compound, space group, case, method, remark, surface energy γ [J m⁻²], experiment
Ca₃CdO₄(110) slab, "P4/mmm, #123", film 11.9 angstroms in thickness, DFT-r2SCAN, doubtful: it includes the strain energy of another functional's geometry, 0.75, -
Ta₂O₅(010) slab, "Cmmm, #65", film 13.1 angstroms in thickness, RPBE, -, 0.48, -
L11 PtCu, R-3m, "(10-10) surface, 5.5 Å film", DFT-PBE, -, 1.79, -
rock-salt CaTe, Fm-3m, "(001) surface, 9.4 Å film", PET-OMAD-S (machine-learned potential), -, 0.33, -
CuZn(101̄0) slab, "R3̄m, #166", film 6.0 angstroms in thickness, DFT-PBE, doubtful: it includes the strain energy of another functional's geometry, 1.00, -
omega-Zr(0001) slab, -, film 14.5 angstroms in thickness, rVV10, doubtful: it includes the strain energy of another functional's geometry, 2.23, "Zr (α (hcp), P63/mmc): mean surface energy = 1.9 J/m²"
NiCu2Al3, P-3m1, "(10-10) surface, 10.7 Å film", optB86b-vdW, doubtful: it includes the strain energy of another functional's geometry, 1.54, -
Ti4CdAlC2, P-6m2, "(11-20) surface, 4.6 Å film", DFT-PBEsol, -, 2.46, -
δ-TiH₂(111) slab, -, film 12.8 angstroms in thickness, DFT-PBEsol, doubtful: it includes the strain energy of another functional's geometry, 1.61, -
SnGeSTe(112̄0) slab, "R3m, #160", film 6.2 angstroms in thickness, PET-MAD-S 1.6 (machine-learned potential), -, 0.41, -
AuGaTe₂(112̄0) slab, "P3m1, #156", film 6.6 angstroms in thickness, optB88-vdW, doubtful: it includes the strain energy of another functional's geometry, 0.16, -
Ta₂TiC₃(101̄0) slab, "P3̄m1, #164", film 10.8 angstroms in thickness, DFT-PBEsol, -, 4.14, -